DFT results

1. cubic perovskite TiPbO3: B3LYP calculated band gap 3.15 eV
2. CaTi2O5 [Pmmn]: HSE06 least vertical distance from the electrons' band to the next, near its edge, in HSE06, up to 5 eV 0.41 eV
3. (010)-oriented CdCu2SiTe2S2 surface [Fmm2, #42]: r²SCAN+rVV10 surface energy 0.65 J/m2
4. Mo4Nd2LiRbO16 [C2/c, #15]: HSE06 (remark: 4f levels left out) calculated band gap 4.80 eV
5. RuO4 [P-43n, #218]: r²SCAN+rVV10 Fröhlich coupling α of the electrons 0.52, binding of the electrons' large polaron 48.5 meV, mass of the electrons' large polaron 2.736 mₑ, Fröhlich coupling α of the holes 0.72, static permittivity behind the polarons 3.6, mean energy of the longitudinal polar phonons 93 meV
6. cubic perovskite ZrBaO3, Cu at an interstitial site: r²SCAN, against HSE06's band edges defect's deepest level, from the nearer band edge 2.34 eV
7. (100)-oriented MgP4 surface [P21/c, #14]: r²SCAN (remark: may be polar) surface energy 1.36 J/m2
8. Ga5Sr [P6/mmm, #191]: r²SCAN+rVV10 bulk modulus 55 GPa, shear modulus 18 GPa, Young's modulus 48 GPa
9. AgZn2InTe4 [I-4]: r²SCAN bulk modulus 46 GPa
10. CeRu2CP [Cmcm]: r²SCAN+rVV10 bulk modulus 195 GPa
11. cubic Laves phase YCo2 [Fd-3m]: r²SCAN formation energy -0.08 eV/atom
12. (0001)-oriented PtRh surface [R-3m, #166]: r²SCAN surface energy 1.98 J/m2
13. PtBaSi3 [I4mm, #107]: r²SCAN formation energy -0.64 eV/atom
14. CsAs3O8 [C2/c]: HSE06 energy of the cheapest swap of two unlike atoms 9.90 eV
15. SrSbO3 [P21/c, #14]: HSE06 formation energy -2.01 eV/atom
16. Gd3RuO7 [Cmc21], (001) surface: r²SCAN surface energy 1.25 J/m2